| Formula | Symmetry | System | Functional | Remark | Result |
|---|---|---|---|---|---|
| Si2N2O | Cmc21 | vacancy of N, net spin 0 μB at charge -1 and 1 μB at charge -2 | DD-r²SCAN | - | E(−/2−) - E_VBM 7.05 eV; E_CBM - E(−/2−) 1.00 eV |
| ceria (cerium dioxide) | - | magnesium dopant on a cerium site (MgCe) | G0W0 from r²SCAN + r²SCAN relaxation energies | r2SCAN misplaces the host's 4f levels; the host's gap may be too narrow; the carriers probably lie mostly on the host's atoms; not converged with the cell's size; not checked against measurements | E(+/0) - E_VBM 0.97 eV |
| monoclinic hafnia | - | fluorine-hydrogen pair (F_i–H_i), net spin 1 μB at charge -1 and 0 μB at charge -2, in a metastable form at charge -1 | HSE06 | one charge is never the lowest (negative U); the pair isn't bound at some charges | E(−/2−) - E_VBM 2.77 eV; E_CBM - E(−/2−) 2.95 eV |
| h-BN | P63/mmc | Mn on B's site | r²SCAN+rVV10 with HSE06 band edges | less sure for a partly filled d or f shell; the host's gap may be too narrow; this method missed its lab check | E(+/0) - E_VBM 2.20 eV; E_CBM - E(+/0) 3.31 eV; E(0/−) - E_VBM 3.54 eV; E_CBM - E(0/−) 1.97 eV |
| α-gallium(III) oxide | - | arsenic dopant on a gallium site (AsGa) | r²SCAN with HSE06 band edges | the host's gap may be too narrow | E(2+/0) - E_VBM 3.44 eV; E_CBM - E(2+/0) 1.20 eV |
| tetragonal zirconium dioxide | - | niobium dopant on a zirconium site (NbZr) | DD-RSH-CAM | less sure for a partly filled d or f shell; this method missed its lab check | E(+/0) - E_VBM 4.65 eV; E_CBM - E(+/0) 2.01 eV; E(0/−) - E_VBM 5.11 eV; E_CBM - E(0/−) 1.55 eV |
| selenium substituting for tin in a free-standing black-phosphorus-like puckered SnSe monolayer | - | - | r²SCAN+rVV10 + spin-orbit coupling | the same atoms are lower as another defect; an unsure charge correction; such values missed their lab check | E(0/2−) - E_VBM 0.40 eV; E_CBM - E(0/2−) 0.90 eV; position of the 0/-2 defect transition level relative to E_vac -4.25 eV |
| CO at an selenium site in freestanding monolayer 2H-WSe2 | - | - | HSE06 | such values missed their lab check | E(+/0) - E_VBM -0.20 eV; E_CBM - E(+/0) 2.28 eV; position of the +1/0 defect transition level relative to E_vac -5.67 eV; E(0/−) - E_VBM 1.22 eV; E_CBM - E(0/−) 0.86 eV; position of the 0/-1 defect transition level relative to E_vac -4.26 eV |
| cubic cadmium sulphide | F-43m, No. 216 | ruthenium interstitial (Ru_i) | r²SCAN with HSE06 band edges | a lower state may be missing; less sure for a partly filled d or f shell; a charge may not be stable; an unsure finite-size correction | E(3+/2+) - E_VBM 0.27 eV; E_CBM - E(3+/2+) 1.84 eV |
| a vacancy of Ga in free-standing monolayer GaTe | - | - | r²SCAN+rVV10 + spin-orbit coupling | such values missed their lab check | E(+/0) - E_VBM -0.22 eV; E_CBM - E(+/0) 1.93 eV; position of the +1/0 defect transition level relative to E_vac -5.63 eV; E(0/−) - E_VBM 0.63 eV; E_CBM - E(0/−) 1.08 eV; position of the 0/-1 defect transition level relative to E_vac -4.78 eV |
| hexagonal La2O3 | P-3m1 | Pd on La's site | r²SCAN with HSE06 band edges | less sure for a partly filled d or f shell; r2SCAN misplaces the host's 4f levels; a charge may not be stable; the host's gap may be too narrow | E(3+/2+) - E_VBM 0.82 eV; E_CBM - E(3+/2+) 4.46 eV; E(2+/+) - E_VBM 0.85 eV; E_CBM - E(2+/+) 4.43 eV |
| MgAl2O4 spinel | Fd-3m | Cu on Al's site | DD-RSH-CAM | less sure for a partly filled d or f shell; the carriers may be the host's own; a charge may not be stable; the host's gap may be too wide; this method missed its lab check | E(2+/+) - E_VBM 0.69 eV; E_CBM - E(2+/+) 8.54 eV |
| Ge4Se3S | P-1, No. 2 | hafnium dopant on a germanium site (HfGe), an ordered alloy, on the 2i site with 1 S + 2 Se neighbours at a mean 2.53 Å | HSE06 | a lower state may be missing; spin-orbit coupling matters here, and is left out; a less sure level; less sure for a partly filled d or f shell | E(2+/+) - E_VBM 0.77 eV; E_CBM - E(2+/+) 0.69 eV; E(+/0) - E_VBM 1.02 eV; E_CBM - E(+/0) 0.45 eV |
| free-standing 1T-PtS2 monolayer with Ag at the Pt site | - | - | dielectric-dependent range-separated hybrid r²SCAN | the defect holds the carrier little better than the perfect sheet does; such values missed their lab check | E(−/2−) - E_VBM 3.19 eV; E_CBM - E(−/2−) -0.03 eV; position of the -1/-2 defect transition level relative to E_vac -4.08 eV |
| diamond cubic silicon | - | carbon-zinc pair (CSi–ZnSi), net spin 2 μB at charge 0 and 1 μB at charge -1 | r2SCAN | the spin is unsure; depends on the cell's size; this method missed its lab check | E(0/−) - E_VBM 0.17 eV; E_CBM - E(0/−) 0.61 eV |
| diamond (carbon) | - | iron interstitial (Fe_i) | DD-RSH-CAM | a lower state may be missing; less sure for a partly filled d or f shell; a charge may not be stable; this method missed its lab check | E(2+/+) - E_VBM 0.23 eV; E_CBM - E(2+/+) 5.33 eV; E(−/2−) - E_VBM 5.32 eV; E_CBM - E(−/2−) 0.23 eV |